{"formula": "In₄GaSb₄As", "sg": "Imm2", "xc": "SCAN", "remark": "doubtful: it includes the strain energy of another functional's geometry", "enthalpy of mixing ΔH_mix from the Imm2 end members In₄GaAs₅ and In₄GaSb₅ [meV per atom]": 21.96}